Simulation summary

crystal, symmetry, case, method, remark, result
MgPdGa, "P6̄m2, #187", "neutral gallium on the palladium site (Ga_Pd), 36-atom cell, from the pure elements", OFR2, doubtful: it includes the strain energy of another functional's geometry, defect formation enthalpy ΔHf 1.2 eV
MgIn₂Ga₉, "P4/mmm, #123", "neutral missing indium atom (v_In), 24-atom cell", DFT (r2SCAN), doubtful: it relaxed to a cell whose proportions differ from the given one's by over 8%, density of states N(E) averaged over approximately EF ± 0.4 eV 0.378 states/eV per atom
MgZrRhIn, "F4̄3m, #216", -, r²SCAN+rVV10, -, calculated maximum bandgap in the neighbourhood of the Fermi energy 0.560 eV; calculated highest occupied to lowest unoccupied eigenvalue gap 0.560 eV
MoRu₂Co, "P6̄m2, #187", -, r²SCAN+rVV10, -, calculated band gap Eg 0.0 eV
Cu3NbS3Se, R3m, "Mg substituting for Cu, 1 in 12", DFT (r2SCAN), -, substitution energy -0.3 eV
HfTi₂SnS₈, "P2/m, #10", "neutral oxygen interstitial (Oᵢ), 24-atom cell", HSE06+D3(BJ), -, calculated maximum bandgap in the neighbourhood of the Fermi energy 0.470 eV; calculated highest occupied to lowest unoccupied eigenvalue gap 0.470 eV
Hf₂NiZnN(100) slab, "P4/nmm, #129", 6.8 Å film, HSE12, -, density of states N(E) averaged over approximately EF ± 0.2 eV 0.414 states/eV per atom
V₅GaAl₂(100) slab, "I4/mmm, #139", 9.1 Å film, DFT (r2SCAN), -, density of states N(E) averaged over approximately EF ± 0.2 eV 0.812 states/eV per atom
ScTeI, P3m1, "sheet, 2 layers", r²SCAN+D3(BJ), -, energy of cleavage 0.3 J m⁻²
Al5BN3As3, P3m1, "C substituting for N (site 1 of 3), 1 in 12", DFT (PBEsol), -, density of states N(E) averaged over approximately EF ± 0.4 eV 0.097 states/eV per atom
TiPdIn(101̄0) slab, "P6₃/mmc, #194", 12.0 Å film, r²SCAN+D3(BJ), -, density of states N(E) averaged over approximately EF ± 0.2 eV 0.901 states/eV per atom
L12 Ni3Ge, Pm-3m, "(111) surface, 8.1 Å film", DFT (PBEsol), -, calculated band gap Eg 0.0 eV
Sc₅In₂Al(100) slab, "I4/mmm, #139", 4.5 Å film, DFT (r2SCAN), -, E_vac − EF 3.2 eV
Y₃PdAg₂, "P3̄m1, #164", -, MACE-MPA-0 (machine-learned potential), -, lowest zone-center optical phonon frequency (negative if imaginary) 45.44 cm-1
InAl5N3As3, Cm, "Sb substituting for As (site 2 of 3), 16.7% Sb", DFT (r2SCAN), -, a-axis lattice constant 13.43 Å; b lattice parameter 3.654 Å; c-axis length 8.641 Å; ⟨d⟩ from the doped site to its 4 NNs 2.541 Å; change in average atomic volume 2.425 %
SrCa₃Zn₈, "P3m1, #156", "neutral missing zinc atom (v_Zn) (site 4 of 4), 36-atom cell", hybrid DFT (HSE06), -, density of states N(E) averaged over approximately EF ± 0.4 eV 0.388 states/eV per atom